formation of cyclo[C(CHCH$_2$)CH(O)CHCHCH]* and H* from cyclo[C(CHCH$_3$)CH(O)CHCHCH]* on the Rh(100) facet
functional: rev-vdW-DF2
C-H distance in the transition state (breaking bond): 1.40 Å
magnitude of the transition state's imaginary frequency (rigid slab): 595 cm-1
net Bader charge on the adsorbate in the transition state: -0.62 e
zero-point correction to the forward barrier: -0.15 eV

gaseous CoCp(CO), name: carbonyl(cyclopentadienyl)cobalt
functional: G0W0@ωB97X-D3(BJ)//ωB97X-D3(BJ)
remark: not checked against measurements
binding energy of occupied level 19 (counted from the highest, with levels of like energy grouped): 17.5 eV
binding energy of occupied level 20 (counted from the highest, with levels of like energy grouped): 17.9 eV
binding energy of occupied level 21 (counted from the highest, with levels of like energy grouped): 18.9 eV
binding energy of occupied level 22 (counted from the highest, with levels of like energy grouped): 22.4 eV
binding energy of occupied level 23 (counted from the highest, with levels of like energy grouped): 26.9 eV
binding energy of occupied level 24 (counted from the highest, with levels of like energy grouped): 34.7 eV

monoclinic hafnium(IV) oxide (P2$_1$/c), nearest-neighbor $\mathrm{Si_{Hf}}$–$\mathrm{W_{Hf}}$ pair, charge 0, spin 1, about C1 symmetry, nucleus: O with 1 Si at 1.70 Å, 1 W at 2.36 Å and 2 Hf at 2.42 to 2.77 Å, 2.36 Å from the atom with the most spin
functional: HSE06
net p spin on the atom (in its PAW sphere): 0.008 electrons

beta-Si3N4 (P63/m), Mg on Si's site next to P on Si's site, charge 0, spin 1/2, about C1 symmetry, nucleus: Si with 4 N at 1.72 to 1.74 Å, 1.74 Å from the atom with the most spin, mean of 2 alike
functional: r2SCAN on HSE06 geometries
remark: the isotropic part lacks core polarization
isotropic ²⁹Si hyperfine coupling a: 27.7 MHz
axial ²⁹Si hyperfine coupling b (A∥ = a + 2b): 0.29 MHz

amorphous indium-zinc oxide (1:3 In:Zn), O atom (bonded to 2 In and 2 Zn; 3.22 Å from the defect) at interstitial H (charge +1; as a hydroxyl; nearest metals Zn at 2.4 Å, Zn at 2.4 Å, Zn at 2.6 Å, In at 2.6 Å and In at 2.9 Å)
functional: LAK on r2SCAN geometries
remark: such values missed their lab check; a learned potential made the glass
quadrupole coupling C_Q of ¹⁷O: -2.28 MHz

a single In adatom on Ru(10-10)
functional: PBEsol
distance to the nearest Ru atom (at the easiest hop's saddle): 2.61 Å
height above the clean surface's outermost atom (at the easiest hop's saddle): 1.81 Å
Bader charge (at the easiest hop's saddle): 0.32 e
magnitude of its Hirshfeld spin moment (at the easiest hop's saddle): 0.00 μB

amorphous Ga2O3, Ga atom (bonded to 4 O at 1.81 to 1.90 Å), defect-free, quenched sample 6
functional: LAK on r2SCAN geometries
remark: such values missed their lab check; a learned potential made the glass
quadrupole coupling C_Q of ⁷¹Ga: -22.0 MHz

the gas-phase protolysis Pt(CH3)CpCl2 + HCl → PtCpCl3 + CH4
functional: ωB97M-V//ωB97X-D3(BJ)
remark: this method missed its lab check on activation energies
activation enthalpy at 298 K (from separated reactants, singlet path): 166.6 kJ/mol

NaCl-type ZnO with Ge on 4.17% of cation sites, compensated by 4.17% cation-site vacancies, stress-free, one quasi-random Zn44Ge2O48 cell
functional: HSE06 on r2SCAN+rVV10 geometries
remark: the same calculation in r2SCAN+rVV10 missed its lab check
energy relative to the wurtzite phase: 196.0 meV per formula unit

silicon carbodiimide nitride (Aea2), $\mathrm{Er_{Si}}$
functional: r2SCAN
unpaired electrons outside 4f shells (charge +3): 0.0
unpaired electrons outside 4f shells (charge 0): 1
unpaired electrons outside 4f shells (charge -1): 0.0

reaction Ni(tmeda)Cl2(g) + CH3CH(CH3)OH(g) → Ni(s) + tmeda(g) + CH3C(CH3)O(g) + 2 HCl(g), tmeda: tetramethylethylenediamine
functional: r2SCAN+rVV10//rev-vdW-DF2
remark: this method missed its lab check, putting depositions too far uphill
electronic reaction energy: 2.27 eV
reaction free energy with each gas at 1 bar (200 °C): 0.33 eV
reaction free energy with each gas at 1 bar (300 °C): 0.00 eV
reaction free energy with each gas at 1 bar (400 °C): -0.33 eV

aqueous oxidation of the Si-H bond of Si(OSiH$_3$)(SiH$_3$)$_2$-H (a cluster model of silicon's native oxide) by H$_2$O$_2$ with HCl, 3 further explicit waters, etchant at 1 mol/L, its parts already together, multistep oxidation
functional: ωB97M-V/C-PCM//B3LYP-D4
remark: this method missed its lab check; the change with temperature is unreliable
log10 of the Eyring rate per bond in s⁻¹ (80 °C, 1 mol/L of preassociated etchant): -6.6